formula  space group  functional  result
Ni<sub>5</sub>Se<sub>6</sub>O<sub>16</sub>H<sub>2</sub>Cl<sub>4</sub>  C2/c, no. 15  r2SCAN+U  closest H–O contact distance 0.99 Å; closest Se–O contact distance 1.66 Å; closest Ni–O contact distance 2.03 Å; closest Ni–Cl contact distance 2.34 Å
LaCrUO6  P-31c  r2SCAN+U  net magnetic moment μ 0.00 Bohr magnetons per atom
Cd<sub>2</sub>K<sub>6</sub>O<sub>5</sub>  Cm, no. 8  DFT-r2SCAN  E<sub>hull</sub> 59 meV per atom; energy of cohesion 2.87 eV per atom; calculated density 3.18 g/cm^3
Mn3Sn2Se2  R-3m  DFT-r2SCAN  imaginary part of the interband dielectric function at 0.5 eV 41; imaginary part of the interband dielectric function at 0.75 eV 36; imaginary part of the interband dielectric function at 1 eV 24; imaginary part of the interband dielectric function at 1.25 eV 17; imaginary part of the interband dielectric function at 1.5 eV 15; imaginary part of the interband dielectric function at 2 eV 15